Calculated properties

With DFT (r2SCAN), we obtain for the Fe-Ga compound Fe6Ga5 (C2/m) a maximum magnetic moment on an individual atom of 2.74 μ_B, a μ_0M_s of 1.20 T, an absolute DOS spin polarization at E_F of 42 % and an energy of the lowest non-ferromagnetic order relative to the ferromagnetic state of 83 meV per magnetic atom.

Calculations on Mn2Fe3Ge (manganese iron germanide) (P2/c) with DFT (r2SCAN) yield a maximum magnetic moment on an individual atom of 3.01 μ_B, a μ_0M_s of 0.00 T, an absolute DOS spin polarization at E_F of 0.00 % and an energy of the lowest non-ferromagnetic order relative to the ferromagnetic state of -61 meV per magnetic atom.

Calculations on MgNbH4 (magnesium niobium hydride) (P4/mmm) with DFT (r2SCAN) yield a maximum magnetic moment on an individual atom of 0.25 μ_B, a μ_0M_s of 0.00 T, an absolute DOS spin polarization at E_F of 0.00 % and an energy of the lowest non-ferromagnetic order relative to the ferromagnetic state of -29 meV per magnetic atom.

With r2SCAN+U, we obtain for CrTaO4 (chromium tantalum oxide) (I41md) a maximum magnetic moment on an individual atom of 2.44 μ_B, a μ_0M_s of 0.00 T and an energy of the lowest non-ferromagnetic order relative to the ferromagnetic state of -1 meV per magnetic atom.

Calculations on β-Ni2P2O7 with r2SCAN+U yield a maximum magnetic moment on an individual atom of 1.74 μ_B, a μ_0M_s of 0.00 T and an energy of the lowest non-ferromagnetic order relative to the ferromagnetic state of -4 meV per magnetic atom.

Calculations on FeCoB (iron cobalt boride) (Ima2) with DFT (r2SCAN) yield a maximum magnetic moment on an individual atom of 2.51 μ_B, a μ_0M_s of 1.63 T, an absolute DOS spin polarization at E_F of 60 % and an energy of the lowest non-ferromagnetic order relative to the ferromagnetic state of 141 meV per magnetic atom.

Calculations on the Co-Ni compound CoNi (Fd-3m) with DFT (r2SCAN) yield a maximum magnetic moment on an individual atom of 1.95 μ_B, a μ_0M_s of 1.39 T, an absolute DOS spin polarization at E_F of 74 % and an energy of the lowest non-ferromagnetic order relative to the ferromagnetic state of 99 meV per magnetic atom. Experimentally, Co0.5Ni0.5 (alloy, fcc, Fm-3m) has a saturation moment per atom of 1.173 μB (298 K). Experimentally, CoNi (Fm-3m) has an ordered moment of 1.8 μB (for Co, neutron diffraction).

Calculations on the Hf-Fe-Al compound HfFeAl (Amm2) with DFT (r2SCAN) (remark: the magnetic order is undecided) yield a maximum magnetic moment on an individual atom of 2.42 μ_B, a μ_0M_s of 0.00 T, an absolute DOS spin polarization at E_F of 0.00 % and an energy of the lowest non-ferromagnetic order relative to the ferromagnetic state of -8 meV per magnetic atom.

Calculations on C1 Mn2 Pr1 Si2 (P4/mmm) with DFT (r2SCAN) (remark: 4f moments left out) yield a maximum magnetic moment on an individual atom of 2.42 μ_B, a μ_0M_s of 0.00 T, an absolute DOS spin polarization at E_F of 0.00 % and an energy of the lowest non-ferromagnetic order relative to the ferromagnetic state of -44 meV per magnetic atom.

With r2SCAN+U, we obtain for K3FeO3 (potassium iron oxide) (C2/m) a maximum magnetic moment on an individual atom of 3.65 μ_B, a μ_0M_s of 0.00 T and an energy of the lowest non-ferromagnetic order relative to the ferromagnetic state of -51 meV per magnetic atom.

Calculations on N2 P1 U2 (P-3m1) with DFT (r2SCAN) yield a maximum magnetic moment on an individual atom of 1.26 μ_B, a μ_0M_s of 0.42 T and an absolute DOS spin polarization at E_F of 100 %. As measured, it has an ordered moment of 1.7 μB (for U, 4.2 K).

Calculations on HfWO4 (hafnium tungsten oxide) (Cmmm) with DFT (r2SCAN) (remark: the magnetic order is undecided) yield a maximum magnetic moment on an individual atom of 0.94 μ_B, a μ_0M_s of 0.32 T and an energy of the lowest non-ferromagnetic order relative to the ferromagnetic state of -2 meV per magnetic atom.

With r2SCAN+U, we obtain for Ba2NpMoO6 (barium neptunium molybdenum oxide) (I4/m) a maximum magnetic moment on an individual atom of 1.77 μ_B, a μ_0M_s of 0.00 T and an energy of the lowest non-ferromagnetic order relative to the ferromagnetic state of -9 meV per magnetic atom.

With r2SCAN+U, we obtain for Sc4V2O9 (scandium vanadium oxide) (P-3c1) a maximum magnetic moment on an individual atom of 1.52 μ_B, a μ_0M_s of 0.00 T and an energy of the lowest non-ferromagnetic order relative to the ferromagnetic state of -7 meV per magnetic atom.

With r2SCAN+rVV10, we obtain for MnGe2Se4 (Pnma) a maximum magnetic moment on an individual atom of 4.39 μ_B, a μ_0M_s of 0.00 T and an energy of the lowest non-ferromagnetic order relative to the ferromagnetic state of -25 meV per magnetic atom.

Calculations on Cr5O12 (chromium oxide) (Pbcn) with hybrid DFT (HSE06) yield a maximum magnetic moment on an individual atom of 2.39 μ_B, a μ_0M_s of 0.00 T and an energy of the lowest non-ferromagnetic order relative to the ferromagnetic state of -12 meV per magnetic atom.